First-principles data

When O3-LiCrO2 is calculated with r2SCAN+U, the modulus of rigidity is 87 GPa and the E is 216 GPa.
When hexagonal Ti4NbCN4 [P63mc] is calculated with DFT-r2SCAN, the modulus of rigidity is 196 GPa and the E is 481 GPa.
When triclinic C12H11BNF3 [P1] is calculated with r2SCAN+D4, the modulus of rigidity is 3 GPa and the E is 8 GPa.
We ran DFT-r2SCAN on orthorhombic HfTaB2 [Amm2] and found that its modulus of rigidity is 197 GPa and its E is 466 GPa.
We ran DFT-r2SCAN on AgMg2InS4 [Cmmm] and found that its modulus of rigidity is 41 GPa and its E is 105 GPa.
When rhombohedral ZnIn4P4Te [R3m] is calculated with DFT-r2SCAN, the modulus of rigidity is 19 GPa and the E is 50 GPa.
When monoclinic ordered CuGaTe1.5Se0.5 [C2] is calculated with r2SCAN+rVV10, the modulus of rigidity is 29 GPa and the E is 75 GPa.
We ran DFT-r2SCAN on orthorhombic AgCd2Te2I [Cmc21] and found that its modulus of rigidity is 10 GPa and its E is 28 GPa.
We ran DFT-r2SCAN on orthorhombic Pd8Zn9 [Immm] and found that its modulus of rigidity is 56 GPa and its E is 150 GPa.
We ran r2SCAN+rVV10 on NaSi3As3 [Pbam] and found that its modulus of rigidity is 22 GPa and its E is 55 GPa.
We ran DFT-r2SCAN on monoclinic Bi2ZnTiO6 [Pc] and found that its modulus of rigidity is 35 GPa and its E is 88 GPa.
We ran DFT-r2SCAN on rhombohedral DyMg4Cd3 [R-3m] and found that its modulus of rigidity is 26 GPa and its E is 67 GPa.